{"compound": "ordered Hf0.5Zr0.5O2", "space_group": "P-1", "system": "nitrogen at the oxygen position (NO), ordered alloy, Wyckoff 2i, site environment 1 Hf + 2 Zr + 1 O, d_avg = 2.20 Å", "method": "HSE06 hybrid DFT", "remark": "a charge may not be stable; the host's gap may be too narrow; not checked against measurements", "double donor level (2+/+) above Ev [eV]": 1.82, "double donor level (2+/+) below Ec [eV]": 3.62, "donor level (+/0) above Ev [eV]": 1.94, "donor level (+/0) below Ec [eV]": 3.51, "acceptor level (0/-) above Ev [eV]": 2.07, "acceptor level (0/-) below Ec [eV]": 3.38}
{"compound": "surface reaction MoO(OH)N(ads) → MoO2N(ads) + H(ads) on the Mo/N-terminated (001) plane of β-Mo2N", "method": "optB88-vdW//rev-vdW-DF2", "remark": "this method puts whole depositions too far uphill", "surface reaction energy ΔE, each adsorbate in its own cell [eV]": -0.35}
{"compound": "hydroxylated monoclinic HfO2(-111), with 2.3 terminal OH and 2.3 bridging OH per nm², after replacing 3.1 OH per nm² by F", "system": "1.31 nm² cell", "method": "HSE06//r2SCAN+rVV10", "valence band edge of the top half of the slab, referenced to the vacuum level [eV]": -8.29, "E_CBM − E_vac for the slab's top half [eV]": -2.26}
{"compound": "the reaction Al(CH3)2Br* → Al(CH3)2* + Br* on Al/Sc-terminated Al3Sc(111)", "method": "r2SCAN+rVV10//rev-vdW-DF2", "remark": "this method puts whole depositions too far uphill", "surface reaction energy ΔE, each adsorbate in its own cell [eV]": -0.29}
{"compound": "Mo", "space_group": "Im-3m", "system": "defect pair of aluminum and off-center fluorine, each replacing one molybdenum atom,, separated by 3.33 Å, their lattice sites by 2.73 Å, 1 host atom adjacent to both, 5 Mo around F, 108-site supercell", "method": "r2SCAN meta-GGA", "d_min(F-Mo) [Å]": 2.18, "off-centre shift of fluorine relative to its lattice site [Å]": 1.05}
{"compound": "a-InGaZnO (In:Ga:Zn = 4:2:3)", "system": "O atom (bonded to 1 Ga and 2 Zn; 2.37 Å from the defect) at interstitial H (charge +1; as a hydroxyl; nearest metals Zn at 2.5 Å, Zn at 2.7 Å, Zn at 2.8 Å, In at 2.9 Å and Ga at 3.6 Å)", "method": "HSE06 on r2SCAN geometries", "remark": "such values missed their lab check; a learned potential made the glass", "NQCC C_Q for ¹⁷O [MHz]": 4.87}
{"compound": "gas-phase reaction HN(CH3)2 + SiH(OSiH3)3 → H2 + Si(OSiH3)3(N(CH3)2)", "system": "second reactant: a molecular model of a hydride; surface modeled: silica", "method": "r2SCAN-D4//ωB97X-D3(BJ)", "remark": "not checked against measurements", "singlet TS enthalpy relative to isolated reactants (T = 298 K) [kJ mol⁻¹]": 92.0}
{"compound": "Si-O hydrolysis of Si(OH)3-OSn(OH)3 (Sn silicate cluster) aided by H3PO4(aq)", "system": "with 3 extra explicit water molecules and 1 M etchant, via an associative route", "method": "ωB97M-V/C-PCM//B3LYP-D4", "remark": "this method missed its lab check; includes the metal's uptake of water; the metal may hold too few waters; forms with a further bridge, which can be much lower, were left out", "Gibbs free energy change at 25 °C on going from the separated reactants to transition state 4 (breaking of the Si-O bond) [kJ mol⁻¹]": 9.1, "G(product complex) − G(separated reactants) at 25 °C [kJ mol⁻¹]": -57.4}
{"compound": "InGaZnO4 in a low-density amorphous state at 4.75 g/cm³", "system": "O atom (bonded to 1 In and 3 Zn; 3.02 Å from the defect) at an O vacancy holding one H (charge -1; as H on metal; the missing O was bonded to 1 Ga and 2 Zn; nearest metals Ga at 1.8 Å, Zn at 2.3 Å, Zn at 2.7 Å, In at 3.1 Å and Ga at 3.8 Å)", "method": "LAK on r2SCAN geometries", "remark": "such values missed their lab check; a learned potential made the glass; metals trap two of the electrons, and in HSE06 such forms are almost never as stable as charge +1", "NQCC C_Q for ¹⁷O [MHz]": -1.80}
{"compound": "wurtzite Al0.67Sc0.33N alloyed with Ga at 16.7% of the cation sites", "system": "(0001) film, -1% epitaxial strain, one Al24Sc16Ga8N48 SQS supercell, single-domain state", "method": "r2SCAN meta-GGA", "remark": "not checked against measurements", "piezoelectric constant e33 [C/m²]": 1.88, "piezoelectric constant e31 [C/m²]": -0.70, "piezoelectric constant e15 [C/m²]": -0.31, "effective piezoelectric stress coefficient e31,f of a clamped film [C/m²]": -1.70}
{"compound": "aqueous cleavage of the Si-O bond of Si(OSi(OH)3)(OH)2-OSi(OH)3 (a cluster model of SiO2) by HF2⁻", "system": "with 3 extra explicit water molecules and 1 M etchant, via an associative route", "method": "r2SCAN-D4/SMD//B3LYP-D4", "remark": "this method missed its lab check", "free energy of the pre-reaction complex with respect to the isolated reactants at 25 °C [kJ mol⁻¹]": -24.4, "Gibbs energy of activation for TS1 measured from the separated reactants (Si-F formation and H transfer, 25 °C) [kJ mol⁻¹]": 17.4, "Gibbs energy change from the separated reactants to the first intermediate (adduct) at 25 °C [kJ mol⁻¹]": 5.3, "G(INT2, adduct) − G(separated reactants) at 25 °C [kJ mol⁻¹]": 11.3, "free energy at 25 °C of the third activated complex (cleavage of the Si-O bond) with the separated reactants taken as zero [kJ mol⁻¹]": 17.6, "G(product complex) − G(separated reactants) at 25 °C [kJ mol⁻¹]": -24.2}
{"compound": "anatase TiO2 supercell of 8 formula units with 1 Mg substituting for Ti and 2 F for O", "system": "lowest-energy configuration found, relaxed at zero stress, space group Cm, ideal anatase axes a ≤ b, single domain, clamped, 0 K", "method": "r2SCAN+rVV10 with PBEsol's Born charges and ε∞", "remark": "this method missed its lab check", "mean static relative permittivity": 38.8, "static εr (E ∥ a)": 54.0, "static relative permittivity along the b axis": 41.7, "static relative permittivity along the c axis": 20.7}